* Au₃Mg₂SnY₃ (#38): DFT (r2SCAN) formation enthalpy -0.82 eV atom⁻¹
* In₈Sn (#139): DFT (r2SCAN) formation enthalpy 0.02 eV atom⁻¹
* CY₄ (#164): DFT (r2SCAN) formation enthalpy -0.17 eV atom⁻¹
* Cl₆GaNaTh (#102): r2SCAN+rVV10 formation enthalpy -2.04 eV atom⁻¹
* CdCs₂S₄Ti (#70): r2SCAN+rVV10 formation enthalpy -1.41 eV atom⁻¹
* Li2Mg3PaSe6 (C2/m): DFT (r2SCAN) formation enthalpy -1.52 eV atom⁻¹
* Ba₃In₂Sn₄Zn₂ (#164): DFT (r2SCAN) formation enthalpy -0.54 eV atom⁻¹
* CuKSe₃ (#15): r2SCAN+rVV10 formation enthalpy -0.52 eV atom⁻¹
* Y6Ga2S3 (C2/m): DFT (r2SCAN) formation enthalpy -1.47 eV atom⁻¹
* F₆IrRa (#166): DFT (r2SCAN) formation enthalpy -2.70 eV atom⁻¹
* Pt₃Y₃Zn (#63): DFT (r2SCAN) formation enthalpy -1.17 eV atom⁻¹
* Po₃RaSr₂ (#164): r2SCAN+rVV10 formation enthalpy -1.75 eV atom⁻¹
* Si₄V₅ (#92): DFT (r2SCAN) formation enthalpy -0.51 eV atom⁻¹
* Cl₅GaHf (#15): r2SCAN+rVV10 formation enthalpy -1.72 eV atom⁻¹
* Co₂InLa₂ (#55): DFT (r2SCAN) formation enthalpy -0.20 eV atom⁻¹
* Al₃Cr₂O₁₂Y₃ (#230): r2SCAN+U formation enthalpy -3.41 eV atom⁻¹
* AsBLa₂Pd₆ (#166): DFT (r2SCAN) formation enthalpy -0.80 eV atom⁻¹
* HfIrCuIn (F-43m): DFT (r2SCAN) formation enthalpy -0.48 eV atom⁻¹
* PbPdPr (#189): DFT (r2SCAN) formation enthalpy -0.81 eV atom⁻¹
* BiP3O9 (P21/c): DFT (r2SCAN) formation enthalpy -2.17 eV atom⁻¹
* Cr₃NaSe₈V₂ (#12): DFT (r2SCAN) formation enthalpy -0.96 eV atom⁻¹
* Zr2Ta3Ru (P63/mmc): DFT (r2SCAN) formation enthalpy -0.27 eV atom⁻¹
* CaCuO₆Se₂ (#15): r2SCAN+U formation enthalpy -1.50 eV atom⁻¹
* In2HfF6 (P-3m1): r2SCAN+rVV10 formation enthalpy -3.06 eV atom⁻¹
* AgCu₇F₁₂ (#204): DFT (r2SCAN) formation enthalpy -1.57 eV atom⁻¹
* AuIrSc₂ (#123): DFT (r2SCAN) formation enthalpy -0.98 eV atom⁻¹
* Cd₅Li₂O₅ (#12): DFT (r2SCAN) formation enthalpy -1.29 eV atom⁻¹
* CsF₅PdRb₂ (#127): DFT (r2SCAN) formation enthalpy -2.50 eV atom⁻¹
* MnCO3 (Pnma): r2SCAN+U formation enthalpy -1.82 eV atom⁻¹; vs observed: MnCO3 (R-3c): formation enthalpy -213.9 kcal/mol (crystalline)
* AlFe₃Ti₂ (#194): DFT (r2SCAN) formation enthalpy -0.31 eV atom⁻¹
* Cu₄Si₄Tm₃ (#71): DFT (r2SCAN) formation enthalpy -0.69 eV atom⁻¹
* CuS₃ScSr (#12): DFT (r2SCAN) formation enthalpy -1.77 eV atom⁻¹